{"compound": "SnAg2Au2", "space_group": "C2/c", "method": "PET-MAD-S 1.6 (machine-learned potential)", "formation energy from the elements [eV atom⁻¹]": -0.03}
{"compound": "RuY8", "space_group": "P-62m", "system": "neutral V_Y center (13-fold site), 27-atom host supercell", "method": "DFT-r2SCAN", "mean radial shift ⟨Δr⟩ of the defect's first neighbours (negative if inward) [angstrom]": -0.004, "maximum host-atom displacement Δr_max [angstrom]": 0.291}
{"compound": "Tl2CaBr4", "space_group": "C2/m", "system": "(100) surface plane, 12.2 Å slab", "method": "DFT-HSE06", "EA [eV]": 2.48}
{"compound": "iridium triarsenide", "space_group": "Im-3", "system": "Co_Ir center, 1 of 8 replaced", "method": "DFT-r2SCAN", "a [angstrom]": 8.481, "average of the 6 shortest interatomic distances from the doping site [angstrom]": 2.373, "per-atom volume change ΔV/V_0 [%]": -1.174}